Calculated properties

r²SCAN gives an added Ni atom in a-AlN (charge: 0, configurational average over supercells) (remark: a learned potential made the glass) a Bader charge of Ni (at the transition state of migration) of -0.33 e, a net spin moment (at the transition state of migration) of 0.0 μB, a distance from Ni to its nearest atom (at the transition state of migration) of 1.98 Å and a strain energy of the glass (at the transition state of migration) of 1.64 eV.
r2SCAN on r2SCAN+rVV10 geometries predicts that a surface Ni atom (bonded to 4 Si, and to Zr of the adsorbate; level with the adsorbate-free surface's top heavy atom) beside intact adsorbed ZrCp(NMe2)3 on bare NiSi(010), in the setting Pnma, whose b is the shortest axis (coverage 0.44 per nm²) (remark: the thin slab distorts; the surface is metastable, as it has a lower form; partly dissociated, with a bond stretched by over 18%) has a Bader charge of Ni (ground state) of -0.60 e and a Bader charge of Ni (with the core hole, counting its charge) of -0.20 e.
r²SCAN gives an interstitial Ni atom in a-SiO2 with an OH:Si ratio of 1:6 (charge: 0, configurational average over supercells) (remark: the glass is a bond-switching model) a Bader charge of Ni (at the transition state of migration) of 1.02 e, a net spin moment (at the transition state of migration) of 2 μB, a distance from Ni to its nearest atom (at the transition state of migration) of 1.50 Å and a strain energy of the glass (at the transition state of migration) of 6.71 eV.